Calculations on trigonal TaSn3SSe7 in P3m1, trigonal (+1% isotropic strain within the (0001) plane) with rVV10 yield a density of electronic states g(E) within roughly 0.4 eV on either side of the Fermi level of 0.274 states/eV per atom, an E_strain of 1.891 meV atom⁻¹ and a ⟨σ∥⟩ (tension positive) of 1.129 GPa.